Simulation summary

formula & space group & system & method & calculated band gap [eV] \\
\hline
Bi3SbS6 & - & (110) film, about 8 Å thick (on the ordered crystal's own axes), with O for the outermost S & HSE06 & 1.78 \\
(0 0 1) monoclinic CsAuSe$_2$S surface & C2/c & 10.6 Å slab & LDA & 1.53 \\
orthorhombic TiMo & Pmmn & - & HISS & 0.00 \\
monoclinic Co$_3$RhPt$_2$Al$_8$ & Cm & - & HSE06 & 0.00 \\
orthorhombic Ca$_3$HfTi$_2$Ir$_3$Ga$_3$ & Imm2 & - & AM05 & 0.73 \\
(1 1 0) tetragonal Mg$_2$CdN$_2$ surface & I4/mmm & 8.8 Å slab & r2SCAN & 0.72 \\
Cs3Rb2I5 & C2/m & (100) surface, 22.9 Å film & HSE06 & 3.82 \\
Ti6MoCo5 & Cmmm & (010) surface, 18.8 Å film & HISS & 0.00 \\
tetragonal Ca$_6$ZnAl & I4/mmm & - & HSE06 & 0.00 \\
orthorhombic GaAl$_3$P$_2$As$_2$ & Amm2 & - & HSE06 & 1.91 \\
(1 0 0) tetragonal Hf$_2$PdCu$_2$ surface & P4/mbm & 3.4 Å slab & HSE06 & 0.00 \\
(1 1 0) orthorhombic La$_2$AgCu surface & Pmc2$_1$ & 11.0 Å slab & r2SCAN & 0.00 \\